GaN (gallium mononitride), iron incorporated on the gallium sublattice next to the lithium interstitial, charge +1, spin 5/2, about Cs symmetry, nucleus: Li with 3 N at 1.93 to 1.94 Å and 6 Ga at 2.31 to 2.40 Å, part of the defect, 3.92 Å from the atom with the most spin | DD-PBE0 on HSE06 geometries | ⁷Li isotropic hyperfine coupling constant 1.57 MHz | ⁷Li dipolar hyperfine coupling T (A∥ = a_iso + 2T) 0.64 MHz | ⁷Li quadrupolar coupling constant CQ -0.19 MHz | site spin magnetisation (Voronoi-cell integration) 0.013 electrons